Pt5Zn4Ga (P4/mmm) | PET-OMat-S (machine-learned potential) | energy of formation -0.56 eV/atom